Calculations on an O vacancy near the interface of amorphous HfO$_{2}$ on one-layer MoS$_{2}$ (3.1 Å from interface 1 on the amorphous HfO$_{2}$ side, site bound to 3 Hf, Fermi energy at the valence band edge of the MoS$_{2}$ monolayer, chemical potential from molecular O$_{2}$) with r2SCAN+rVV10 (remark: one site in one model; a lower structure may be missing; not checked against measurements) yield an E^f (q = +2) of 2.12 eV.